DFT results

formula  space group  functional  conduction-band effective mass [m_0]
VHfO4  C2/m  r2SCAN+U  7.70